Computed values

- Zr2IrNi3Si4 (P-4m2), +0.5% biaxial strain in the (001) plane: HSE06 density of states N(E) averaged over approximately E_F ± 0.2 eV 0.196 states/eV per atom
- Ag4AlSc5 (P4/mmm, no. 123): PBEsol density of states N(E) averaged over approximately E_F ± 0.2 eV 0.783 states/eV per atom, Hill shear modulus 34.96 GPa, Young's modulus (Voigt–Reuss–Hill average) 92.82 GPa, C11 112.7 GPa, C12 75.94 GPa, C13 79.21 GPa
- L12 Pt3In (Pm-3m): r²SCAN density of states N(E) averaged over approximately E_F ± 0.2 eV 0.722 states/eV per atom, ⟨v_F⟩ 4.178 10⁵ m/s
- Zr2S3 (C2/m): rSCAN density of states N(E) averaged over approximately E_F ± 0.2 eV 0.467 states/eV per atom
- ordered PtSn0.5Si0.5 (P2_1/m, no. 11), at the lattice parameters of Pt2GaSi: LDA density of states N(E) averaged over approximately E_F ± 0.2 eV 0.282 states/eV per atom
- AsSe2 (R-3m, no. 166): LDA density of states N(E) averaged over approximately E_F ± 0.2 eV 0.546 states/eV per atom
- As4Hf2Pd (P-4m2, no. 115), shear strain of +1.5% between the [110] and [001] directions: PBEsol density of states N(E) averaged over approximately E_F ± 0.2 eV 0.333 states/eV per atom, elastic strain energy 0.825 meV per atom, tangential stress 0.974 GPa
- NbO (Pm-3m, no. 221), +1.5% axial strain along [111] at fixed cross-section: SCAN density of states N(E) averaged over approximately E_F ± 0.2 eV 0.336 states/eV per atom